Calculated properties

HSE06 predicts that the fluorine-chlorine pair (F_{O}–Cl_{O}) in baddeleyite (ZrO2) (charge -1, spin 1/2, on the O site with 3 Zr at a mean 2.09 Å and the O site with 3 Zr at a mean 2.09 Å, about C1 symmetry, nucleus: Zr with 7 O at 2.06 to 2.26 Å, 3.19 Å from the atom with the most spin) (remark: hardly checked against measurements for such a metal; this charge is never the stable one; the orbital term is left out, and may be large; the isotropic part lacks core polarization) has a b(⁹¹Zr) (axial hf coupling, A∥ = a + 2b) of -5.84 MHz.